First-principles data

bilayer of a-Al2O3 on top of a-InGaZnO4, In on Al's site (charge 0; 1.4 Å into the amorphous Al2O3 from the interface; nearest its centre are In at 0.0 Å, O at 2.0 Å and O at 2.0 Å) in a stack; PBEsol on HSE06 geometries (remark: atoms' shifts narrowly missed their lab check; one small model of the interface; includes a wider rearrangement of the stack; atoms move off their sites); initial-state Al 2p binding-energy shift caused by the defect (one atom 3.1 Å from the defect's centre, the lower in value of 2 sorts there) -0.25 eV; initial-state Al 2p binding-energy shift caused by the defect (one atom 3.1 Å from the defect's centre, the higher in value of 2 sorts there) 0.08 eV; initial-state Al 2p binding-energy shift caused by the defect (one atom 3.2 Å from the defect's centre, the lower in value of 2 sorts there) -0.07 eV; initial-state Al 2p binding-energy shift caused by the defect (one atom 3.2 Å from the defect's centre, the higher in value of 2 sorts there) 0.22 eV; initial-state Al 2p binding-energy shift caused by the defect (one atom 3.3 Å from the defect's centre, the lower in value of 2 sorts there) 0.07 eV; initial-state Al 2p binding-energy shift caused by the defect (one atom 3.3 Å from the defect's centre, the higher in value of 2 sorts there) 0.13 eV